[DFT-r2SCAN] Bi2S4Sb (No. 74): atomic volume = 27 Å³/atom
[DFT-PBEsol] Ca-Zn compound CaZn (No. 123): ΔE_f = -0.2 eV/atom
[DFT-HSE06] SrCuTeF (P4/nmm): calculated minimum vertical band gap = 2.615 eV
[MACE-MPA-0 (machine-learned potential)] Mn-Fe-Zn compound Mn2Fe3Zn3 (No. 47): frequency of the lowest Γ-point optical mode (negative values denote imaginary frequencies) = 112.1 cm⁻¹
[DFT-PBEsol] stannite Cu2GeS4Zn: atomic volume = 18 Å³/atom
[DFT-PBEsol] CsNa2Bi (Pmmn): Θ_D (elastic) = 120.3 K
[DFT-PBEsol] FMoTe2 (No. 166): N(E) within ~0.2 eV of E_F = 0.600 states/eV per atom, Fermi-surface average of v_F = 3.697 10⁵ m/s
[optB88-vdW] Mg2In3 (R-3m), -3% biaxial strain in the (11-20) plane: N(E) within ~0.2 eV of E_F = 0.353 states/eV per atom
[rev-vdW-DF2] L10 AuCu: N(E) within ~0.2 eV of E_F = 0.299 states/eV per atom
[r2SCAN+D3(BJ)] C18H8S4 (No. 14): ΔE_f = 0.0 eV/atom
[MACE-MPA-0 (machine-learned potential)] CaPt2GeSi (P4/nmm): ΔE_f = -0.9 eV/atom
[vdW-DF2] Bi2VAlO6 (bismuth vanadium aluminum oxide) (No. 123) (remark: doubtful: it includes the strain energy of another functional's geometry): ΔE_f = -2.0 eV/atom
[DFT-HSE06] CsMg4P2Sb (No. 123): bulk modulus = 27 GPa
[DFT-r2SCAN] Co2GePSr (No. 8): N(E) within ~0.4 eV of E_F = 0.522 states/eV per atom, near-E_F spin polarization = 26.98 %, largest atomic spin magnetic moment = 0.600 Bohr magnetons
[r2SCAN+SOC] O (P42/mnm): net spin moment = 1.0 μB/atom
[DFT-r2SCAN] CoB (Pnma) (remark: doubtful: two programs disagree under PBEsol): optical constant k at λ = 589 nm = 3.853, optical constant k at λ = 193 nm = 1.809